DFT results

| Crystal | Symmetry | Method | States at the Fermi level [per eV per atom] |
|---|---|---|---|
| rhombohedral Ir₃Sn₄ | R-3m | r²SCAN | 0.38 |
| Y7Ir2S2 | Imm2 | r²SCAN | 0.53 |
| HfV2Ni9 | P4/mmm | r²SCAN | 0.77 |
| Ti8CoAl2 | Immm | r²SCAN | 0.72 |
| monoclinic Ca₆Au₃N | P2₁/c | r²SCAN | 0.38 |
| YZn5 | P6/mmm | r²SCAN | 0.38 |
| monoclinic Mg₂GaAs | Cm | r²SCAN | 0.097 |
| Fe2RhPt3 | Cmmm | r²SCAN | 0.76 |
| tetragonal Tl₄PoSe₅ | I4/m | r2SCAN+rVV10 | 0.49 |
| cubic Zr₃Ni₆Zn₂ | Im-3m | r²SCAN | 0.57 |
| C14 CeOs₂ | - | r²SCAN | 1.04 |
| cubic Pd₁₃Te₃ | Fd-3m | r²SCAN | 0.54 |
| tetragonal Li₂PdAuCd₄ | P4/mmm | r²SCAN | 0.28 |
| cubic Ti₄Bi₃ | I-43d | r²SCAN | 0.53 |
| tetragonal Sr₂MgGa₃Sn₄ | P-4m2 | r²SCAN | 0.29 |
| tetragonal Zr₄VNi₄P₄ | I4/m | r²SCAN | 0.66 |
| ZrCoRu2B | P4/mmm | r²SCAN | 0.42 |
| Sc3CuGa5 | P-62m | r²SCAN | 0.47 |
| hexagonal Ti₅Sb₃Se | P6₃/mcm | r²SCAN | 0.79 |
| LaFeNiSi2 | I-4m2 | r²SCAN | 0.77 |
| tetragonal ordered IrIn₀.₅Ga₀.₅ | P4/mmm | r²SCAN | 0.28 |
| orthorhombic Sc₅Ir₆Sn | Immm | r²SCAN | 0.32 |
| hexagonal Ca₂Zn₆Ge₃ | P-62m | r²SCAN | 0.18 |
| SrIrSb2 | Immm | r2SCAN+rVV10 | 0.35 |